Computed values

- trigonal ordered Cd0.2Zn0.8Te (P3m1): the study of doping limits (r2SCAN, against HSE06's band edges) n-type doping limit below the CBM 0.29 eV
- tetragonal AgIn5S4Se4 (P-42m): the study of doping limits (r2SCAN+rVV10, against HSE06's band edges) n-type doping limit below the CBM -0.191 eV, p-type pinning energy relative to the VBM 0.33 eV